{"formula": "NiBiO4", "sg": "I4_1md", "case": "(110) surface, 9.5 Å thick film", "xc": "HISS", "magnetic moment [μB per atom]": 0.2}
{"formula": "CoCrO4", "sg": "Cmcm", "case": "(110) surface, 4.5 Å thick film", "xc": "PET-OMat-S (machine-learned potential)", "surface energy [J/m²]": 0.4}
{"formula": "Pd2Ni", "case": "(001) slab, around 12 Å thick, {110} surface in the parent cubic setting, substitutional Rh on the outermost Pd sites", "xc": "HSE06", "calculated band gap [eV]": 0.0}
{"formula": "La3Pt2", "sg": "R-3", "case": "neutral La vacancy (10-fold site), 30-atom cell, La-rich", "xc": "r²SCAN", "remark": "doubtful: a label or description may not fit the structure that was computed", "formation energy [eV]": 0.7}
{"formula": "TiPd4", "sg": "I4/m", "case": "(001) surface, 7.7 Å thick film", "xc": "r2SCAN+SOC", "density of states within about 0.2 eV of the Fermi level [states/eV per atom]": 0.704}
{"formula": "InAl7As8", "sg": "Pmm2", "case": "neutral missing arsenic atom (VAs) (site 2 of 6), pure-element reservoirs, 32-atom supercell", "xc": "PBEsol", "formation energy [eV]": 4.1}
{"formula": "SnSi6C", "sg": "P3m1", "case": "antimony-for-tin substitution (SbSn), 1 in every 4 substituted", "xc": "MS-PBEl", "density of states within about 0.4 eV of the Fermi level [states/eV per atom]": 0.120}
{"formula": "Sn3Ge7Si2", "sg": "Cm", "case": "arsenic-for-germanium substitution (AsGe) (site 3 of 7), 1 in every 21 substituted", "xc": "AM05", "remark": "doubtful: it includes the strain energy of another functional's geometry", "substitution energy [eV]": 0.4}
{"formula": "Mn3GaVSe8", "sg": "R3m", "xc": "PBEsol", "remark": "doubtful", "density of states within about 0.4 eV of the Fermi level [states/eV per atom]": 0.483, "spin polarisation near the Fermi level [%]": -23.21, "largest spin moment on one atom [μB]": 2.280}
{"formula": "HfZr3O8", "sg": "I-42m", "xc": "PBEsol", "bulk modulus [GPa]": 194}
{"formula": "ilmenite-type LiNbO3", "sg": "R-3", "case": "gadolinium-for-niobium substitution (GdNb), 1 in every 8 substituted", "xc": "r²SCAN", "substitution energy [eV]": 3.4}
{"formula": "CsNaPH", "sg": "P3m1", "case": "calcium-for-sodium substitution (CaNa), 1 in every 9 substituted", "xc": "DD-r2SCANH", "remark": "doubtful: the result may have an error that comes from the set-up or the analysis", "largest spin moment on one atom [μB]": 0.058}
{"formula": "WIrRhAl", "sg": "I4/mmm", "xc": "r2SCAN+D3(BJ)-ATM", "volume [Å³ per atom]": 14}
{"formula": "Sn2SiTeSe2S", "sg": "Cm", "xc": "HLE17", "hole mass (harmonic mean over directions) [m_e]": 0.387}
{"formula": "MoSi2", "sg": "Pnma", "case": "(001) surface, 8.4 Å thick film", "xc": "LDA", "remark": "doubtful: it includes the strain energy of another functional's geometry", "surface energy [J/m²]": 3.0}
{"formula": "La3Cu2BiO8", "sg": "P4mm", "case": "gold-for-copper substitution (AuCu) (site 1 of 2), 1 in every 4 substituted", "xc": "TASK", "remark": "doubtful", "spin polarisation near the Fermi level [%]": -8.35}